First-principles data

* a Si vacancy near the interface of SiO2 on relaxed Si0.5Ge0.5(001), 1.8 Å into the Si0.5Ge0.5 from interface 2, at a site bonded to 1 Ge + 1 O + 2 Si: TASK (remark: one site in one model; one charge is only metastable; the defect moves or rebonds away from this site; includes a wider rearrangement of the stack; the same calculation in HSE06 missed its lab check) Fermi level position above the Si0.5Ge0.5 VBM where the stable charge state changes between +2 and +1 -0.58 eV